First-principles data

monoclinic Rb$_5$TlCl$_2$Br$_4$ in Cm
functional: r2SCAN
remark: doubtful
directional harmonic mean hole mass ⟨1/m$_h$*⟩⁻¹: 7.213 m₀

In2AsPS4Se4 in C2
functional: PBEsol
directional harmonic mean hole mass ⟨1/m$_h$*⟩⁻¹: 0.685 m₀
mixing energy relative to InPS$_2$Se$_2$ and InAsS$_2$Se$_2$ in the C2 structure: 1.065 meV/atom

monoclinic SiS$_2$ in P2$_1$/c
functional: LDA
directional harmonic mean hole mass ⟨1/m$_h$*⟩⁻¹: 1.240 m₀
G$_H$: 11.58 GPa
Hill Young's modulus E$_H$: 29.58 GPa
Poisson's ratio (Voigt–Reuss–Hill average): 0.277

tetragonal Al$_2$S$_2$Se in I4$_1$md
functional: PBEsol
directional harmonic mean hole mass ⟨1/m$_h$*⟩⁻¹: 1.839 m₀
G$_H$: 19.48 GPa
Hill Young's modulus E$_H$: 47.74 GPa
elastic constant C$_{11}$: 69.98 GPa
elastic constant C$_{12}$: 10.35 GPa
elastic constant C$_{13}$: 13.28 GPa

Na2Li2MgZnTe4 in Cm
functional: MVS
directional harmonic mean hole mass ⟨1/m$_h$*⟩⁻¹: 0.683 m₀

monoclinic CdMg$_2$S$_2$Se in Cm
functional: WC
directional harmonic mean hole mass ⟨1/m$_h$*⟩⁻¹: 0.424 m₀

monoclinic RbNaCdO$_2$ in C2/c
functional: r2SCAN+D3(BJ)-ATM
directional harmonic mean hole mass ⟨1/m$_h$*⟩⁻¹: 1.395 m₀

monoclinic CaH$_2$PbO$_2$Br$_2$ in Cm
functional: LDA
directional harmonic mean hole mass ⟨1/m$_h$*⟩⁻¹: 1.682 m₀

monoclinic K$_2$Ir$_2$Te$_3$Se in Cm
functional: HLE17
remark: doubtful
directional harmonic mean hole mass ⟨1/m$_h$*⟩⁻¹: 1.376 m₀

orthorhombic Sr$_4$O$_2$TeSe in Amm2
functional: PBEsol
directional harmonic mean hole mass ⟨1/m$_h$*⟩⁻¹: 0.424 m₀
largest normal-mode wavenumber at the simulation cell's Brillouin-zone center: 390.9 cm⁻¹

tetragonal Cs$_4$TeHI in I4mm
functional: PBEsol
remark: doubtful
directional harmonic mean hole mass ⟨1/m$_h$*⟩⁻¹: 2.044 m₀

Ta5VN10 in Amm2
functional: r2SCAN
directional harmonic mean hole mass ⟨1/m$_h$*⟩⁻¹: 0.514 m₀

monoclinic ZrHf$_2$Se$_3$S$_3$ in Cm
functional: r2SCAN
directional harmonic mean hole mass ⟨1/m$_h$*⟩⁻¹: 0.659 m₀

orthorhombic KRbAg$_2$O$_4$ in Amm2
functional: SCAN
remark: doubtful
directional harmonic mean hole mass ⟨1/m$_h$*⟩⁻¹: 4.383 m₀

monoclinic SnPb$_5$S$_3$TeSe$_2$ in Cm
functional: r2SCAN
remark: doubtful
directional harmonic mean hole mass ⟨1/m$_h$*⟩⁻¹: 0.174 m₀

monoclinic ScIn$_3$S$_6$ in P2$_1$/m
functional: PBEsol
directional harmonic mean hole mass ⟨1/m$_h$*⟩⁻¹: 1.255 m₀
G$_H$: 28.12 GPa
Hill Young's modulus E$_H$: 74.58 GPa
Poisson's ratio (Voigt–Reuss–Hill average): 0.326
polycrystalline longitudinal sound velocity: 4.802 km s⁻¹

CuAlSeTe in Cc
functional: WC
directional harmonic mean hole mass ⟨1/m$_h$*⟩⁻¹: 0.296 m₀

tetragonal AgZn$_2$AlS$_4$ in I$\bar{4}$2m
functional: HSE06
directional harmonic mean hole mass ⟨1/m$_h$*⟩⁻¹: 0.698 m₀

monoclinic SnTeS$_4$ in C2/m, 2D sheet, 5 ML
functional: SG4
directional harmonic mean hole mass ⟨1/m$_h$*⟩⁻¹: 0.493 m₀

rhombohedral BeZn$_3$TeS$_3$ in R3m
functional: HSE06
directional harmonic mean hole mass ⟨1/m$_h$*⟩⁻¹: 0.420 m₀
mixing energy relative to BeZn$_3$Te$_4$ and BeZn$_3$S$_4$ in the P$\bar{4}$3m structure: 59.33 meV/atom

CaMg2S3 in P-3m1
functional: r2SCAN
directional harmonic mean hole mass ⟨1/m$_h$*⟩⁻¹: 0.558 m₀

tetragonal Cs$_2$Rb$_2$OBr$_2$ in I4/mmm
functional: r2SCAN
remark: doubtful
directional harmonic mean hole mass ⟨1/m$_h$*⟩⁻¹: 1.371 m₀

tetragonal InGaWO$_6$ in P$\bar{4}$2$_1$m
functional: PBEsol
directional harmonic mean hole mass ⟨1/m$_h$*⟩⁻¹: 1.851 m₀
G$_H$: 84.73 GPa
Hill Young's modulus E$_H$: 222.5 GPa
elastic constant C$_{11}$: 249.9 GPa
elastic constant C$_{12}$: 175.6 GPa

Mg2Zn8Se2Te5S3 in Pm
functional: HSE06
directional harmonic mean hole mass ⟨1/m$_h$*⟩⁻¹: 0.342 m₀

orthorhombic Ga$_2$Al$_3$As$_3$Sb$_2$ in Imm2
functional: r2SCAN
directional harmonic mean hole mass ⟨1/m$_h$*⟩⁻¹: 0.188 m₀

rhombohedral CdZn$_4$S$_2$Te$_3$ in R3m
functional: PBEsol
directional harmonic mean hole mass ⟨1/m$_h$*⟩⁻¹: 0.202 m₀
G$_H$: 23.45 GPa
Hill Young's modulus E$_H$: 61.69 GPa
elastic constant C$_{11}$: 92.00 GPa
elastic constant C$_{12}$: 38.83 GPa

AlAsSiS in P3m1, sheet, 3 layers
functional: LDA
directional harmonic mean hole mass ⟨1/m$_h$*⟩⁻¹: 0.179 m₀

monoclinic In$_5$GaP$_6$ in C2
functional: LDA
directional harmonic mean hole mass ⟨1/m$_h$*⟩⁻¹: 0.117 m₀

tetragonal Ag$_2$CuPS$_4$ in I$\bar{4}$
functional: HLE16
remark: doubtful
directional harmonic mean hole mass ⟨1/m$_h$*⟩⁻¹: 1.334 m₀

InGaAl₄Sb₂As₄ in Cm, no. 8
functional: GAM
remark: doubtful: the gap is so narrow that the bands may be inverted
directional harmonic mean hole mass ⟨1/m$_h$*⟩⁻¹: 0.075 m₀

monoclinic Y$_7$ScO$_{12}$ in Pm
functional: LAK
remark: doubtful
directional harmonic mean hole mass ⟨1/m$_h$*⟩⁻¹: 1.538 m₀

rhombohedral SiSbSe$_3$ in R$\bar{3}$
functional: HSE06+D3(BJ)
directional harmonic mean hole mass ⟨1/m$_h$*⟩⁻¹: 0.370 m₀